Crystal & Case & Method & Remark & Oxygen-17 quadrupolar coupling C_Q [MHz] \\
\hline
a-InGaZnO$_4$ & O atom (bonded to 1 In, 1 Ga and 1 Zn; 2.71 Å from the defect) at an O vacancy holding one H (charge +1; as H on metal; the missing O was bonded to 1 Ga and 2 Zn; nearest metals Ga at 1.7 Å, Zn at 2.2 Å, Zn at 2.3 Å, Ga at 3.2 Å and Ga at 3.4 Å) & HSE06 on r²SCAN geometries & such values missed their lab check; a learned potential made the glass & 2.43 \\